Simulation summary

Within PBEsol, a (001)-oriented surface of NaCl-type CdSe (8.6 Å thin film) is found to have a near-Fermi-level density of states (DOS, window half-width ≈ 0.2 eV) of 0.203 states/eV per atom. A neutral S vacancy (site 1 of 3) in WMo2S3Se3 (Cm) (27-atom cell, from the pure elements) was studied in SevenNet-0+D3(BJ) (machine-learned potential), where its formation energy equals 3.15 eV. Within PBE, Na3I2Cl (C2/c, #15) (remark: doubtful) is found to have a direction-averaged hole mass mh (harmonic mean) of 1.058 mₑ. BaPbAlTaO6 (F-43m, #216) was studied in PBE, where its electron band mass equals 0.44 mₑ.